Computed values

DFT (PBEsol) predicts that Hf2ZrVMn2Si4 [Cm] (uniaxial strain ε = +2.4% along [010]) has a volume of 15.1 Å³/atom.
DFT (r2SCAN) predicts that Ti2Nb4Mo8AlAg [C2/m] (uniaxial strain ε = -1.6% along [100]) has a density of states within about 0.4 eV of the Fermi level of 0.944 states/eV per atom, an energy relative to the unstrained cell of 3.065 meV/atom and a uniaxial stress, positive in tension of -3.596 GPa.
r²SCAN+D3(BJ) gives C8H24Cl2CuN4O8 [P-1] a lattice constant a of 7.605 Å, a lattice constant b of 7.868 Å, a lattice constant c of 8.049 Å, a density of 1.825 g/cm³ and a mean distance to the nearest neighbour of 1.192 Å.
DFT (r2SCAN) gives Fe3Al4 [C2/m] a mean distance from the Al site to its 5 nearest neighbours of 2.572 Å.
r²SCAN+D3(BJ) predicts that Hf2NbSnS8 [P2/m] (uniaxial strain ε = +2% along [001]) has a longest distance from Nb to its first shell of neighbours of 2.495 Å and a mean transverse strain of -0.389 %.
BEEF-vdW gives VCo2Ga [P4/mmm] (P4/mmm configuration, 33% heteroatomic pairs) a net moment of 0.53 μB/atom. When VCo2Ga (L2_1, Fm-3m) is measured, the saturation moment per atom is 0.487 μB.
DFT-LDA predicts that CuIn3P2Te2 [P-4m2] has a volume of 27.0 Å³/atom.
PET-OMAD-S (machine-learned potential) predicts that Sc5SeS4 [Immm] (-1.5% axial strain along [100] at fixed cross-section) has an energy relative to the unstrained cell of 2.131 meV/atom and a uniaxial stress, positive in tension of -2.625 GPa.
DFT-LDA gives CdGa2 [I4/mmm] a volume of 18.6 Å³/atom.
PET-MAD-S 1.6 (machine-learned potential) predicts that MgSb4 [P21/c] has a bulk modulus of 33 GPa.
hybrid DFT (HSE06) predicts that HfWS2Se2 [P-3m1] has a calculated band gap of 0.00 eV.
vdW-DF-C09 gives a sheet of ZnCl2 a mean in-plane Young's modulus of the sheet of 39.80 N/m.
PET-MAD-S 1.6 (machine-learned potential) predicts that Rh3Zn2Sb [P-3m1] (uniaxial strain ε = -1.6% along [11-20]) has an energy relative to the unstrained cell of 1.640 meV/atom and a uniaxial stress, positive in tension of -2.191 GPa.
DFT (PBEsol) gives SrCaSnPbTe4 [P2/m] (+3% axial strain along [010] at fixed cross-section) a mean electron mass of 0.19 m_e.
r²SCAN+rVV10 gives C4Cl3CoO4Sn [R3] a calculated smallest direct gap of 3.171 eV.
vdW-DF2 predicts that SrCrO2 [P4/mmm] has a calculated band gap of 0.15 eV.